We ran r²SCAN+rVV10 on orthorhombic La₂BiCuSe₅ [Cmc2₁] and found that its formation energy is -1.45 eV per atom.